Computed values

Crystal; Symmetry; Case; Functional; Remark; Result; experiment
cubic PbSr3O4; No. 221; -; r²SCAN; -; "calculated density 6.42 g cm⁻³; ΔE vs. competing phases 28 meV atom⁻¹; cohesive energy (E_coh) 4.96 eV/atom"; -
tetragonal OsTc2WHf2; No. 123; -; r²SCAN; -; net magnetic moment μ 0.0 μB/atom; -
tetragonal Tl9Tm; No. 123; -; r²SCAN; -; average volume per atom 29 Å³/atom; -
LiRuAs; P4/nmm; -; r²SCAN; -; average volume per atom 16 Å³/atom; -
RbBaBi; Pnma; -; HSE06; -; formation enthalpy -0.8 eV/atom; -
NbGaGe; Cmcm; -; r²SCAN; -; ρ(300 K) 23 μΩ cm; -
hexagonal Ar3Hg; No. 194; -; r2SCAN+rVV10; -; "calculated density 2.73 g cm⁻³; ΔE vs. competing phases 160 meV atom⁻¹; cohesive energy (E_coh) 0.11 eV/atom"; -
rock-salt MgS; No. 225; -; r2SCAN+rVV10; -; "calculated density 2.68 g cm⁻³; ΔE vs. competing phases -846 meV atom⁻¹; cohesive energy (E_coh) 4.15 eV/atom"; density = 2.68 g/cm³ (cubic, theoretical density), cohesive energy = 4 eV per atom (from formation heats)
cubic PbSr; No. 221; wavelength: 633, thickness: 10; r²SCAN; -; "lowest of the three principal plasma energies 6.59 eV; reflectivity at 633 nm 77 %; plasmonic figure of merit −ε′/ε″ at 633 nm 1.98; L* colour parameter 85; a* value -1; b* value 28"; -
tetragonal Ru2NaP2; No. 139; -; PBEsol; -; ρ(300 K) for 8 nm × 8 nm wire 42.4 μΩ cm; -
monoclinic Be2K3F7; No. 14; -; r2SCAN, of the electrons alone, at long wavelengths; -; "birefringence Δn 0.005; refractive index n 1.342"; -
BiGeSbO6; P312; gap: HSE06, wavelength: 589, thickness: 500; r²SCAN; -; theoretical Kane energy EP of the lowest direct interband transition 2.52 eV; -
rhombohedral BiCl3; No. 167; -; HSE06; -; theoretical energy gap 3.0 eV; -
hexagonal BiCaKF6; No. 174; -; self-consistent phonons (a learned potential corrected by PBEsol, on DFT's structure as the potential relaxed it when warm); -; "F_vib(300 K) from SCPH with a PBEsol-corrected MLIP -3.4 meV atom⁻¹; V(300 K) from SCPH with a PBEsol-corrected MLIP 14.07 Å³/atom; anharmonicity measure σ^A at room temperature (SCPH, structure relaxed with a PBEsol-corrected MLIP) 0.33"; -
tetragonal Sn4BaTe5; No. 87; -; HSE06; -; theoretical energy gap 1.0 eV; -
cubic NaCs2AsI6; No. 225; -; r2SCAN+rVV10; -; net magnetic moment μ 0.0 μB/atom; -
Ti7C; P3m1; -; PBEsol; -; net magnetic moment μ 0.0 μB/atom; -
tetragonal LaCaH5; No. 109; -; r²SCAN; -; average volume per atom 12 Å³/atom; -
orthorhombic Ti2HoKO6; No. 26; -; r²SCAN; -; "electronic contribution to the dielectric constant 5.33; lowest optical phonon frequency ω_opt(Γ) 95 1/cm; highest Γ-point phonon frequency including LO–TO splitting 839 1/cm; mean infrared-active phonon frequency 151 1/cm"; -
ErInTe2; R-3m; compare: elements; PBE; 4f levels left out; "volume per atom (PBE) 33.90 Å³/atom; GGA-PBE formation energy E_form -0.960 eV/atom"; -
triclinic H8Si7O3F6; No. 1; -; the Bethe-Salpeter equation (on r2SCAN's bands); -; "BSE binding energy of the lowest singlet exciton 1.306 eV; energy of the first bright exciton relative to the lowest singlet exciton 0.000 meV; offset above S1 of the lowest singlet exciton that is not optically dark 0.000 meV; total oscillator strength of the lowest bright exciton 4.70 per nm³; f_osc (first bright exciton, optimal polarization) 14.1 per nm³; E(S1) − E(T1) 288.9 meV"; -
tetragonal RhNaP; No. 129; -; r²SCAN; -; formation enthalpy -0.7 eV/atom; -
hexagonal NbRbO2; No. 194; -; r2SCAN+rVV10; -; average volume per atom 13 Å³/atom; -
cubic CuTcTi2; No. 225; -; r2SCAN+rVV10; -; average volume per atom 14 Å³/atom; -